Calculated properties

An O atom (bonded to 1 Ga and 2 Zn; 3.21 Å from the defect) at interstitial H (charge -1; as a hydroxyl; nearest metals Zn at 2.3 Å, Zn at 2.5 Å, Zn at 2.6 Å, In at 2.7 Å and Ga at 3.3 Å) in amorphous InGaZnO4 was studied in LAK on r²SCAN geometries (remark: such values missed their lab check; a learned potential made the glass; it may ionize in a larger cell; metals trap two of the electrons, and in HSE06 such forms are almost never as stable as charge +1), where its ¹⁷O quadrupolar coupling constant C_Q equals 4.26 MHz.